Calculated properties

Within MACE-MPA-0 (machine-learned potential), HfTiGe (space group #139) is found to have a formation energy from the elements of -0.69 eV atom⁻¹.
ordered Nb₂Se₁.₅S₁.₅ (space group #6) was studied in r²SCAN, where its formation energy from the elements equals -1.13 eV atom⁻¹.
NbRuRhAl (space group #99) was studied in vdW-DF3-opt2 (remark: doubtful: it includes the strain energy of another functional's geometry), where its formation energy from the elements equals -0.62 eV atom⁻¹.
Sm₂SbO₂ (space group #139) was studied in PBEsol, where its formation energy from the elements equals -2.49 eV atom⁻¹.
Within PET-OMat-S (machine-learned potential), ZrNb₂CN₂ (space group #164) is found to have a formation energy from the elements of -1.12 eV atom⁻¹.
Within r²SCAN, TaV₂Si₆ (space group #21) is found to have a formation energy from the elements of -0.44 eV atom⁻¹.
Within RPA@r2SCAN, B₄As₃P (space group #186) is found to have a formation energy from the elements of -0.23 eV atom⁻¹.
BaSn₂Ge (space group #121) was studied in PBEsol, where its formation energy from the elements equals -0.46 eV atom⁻¹.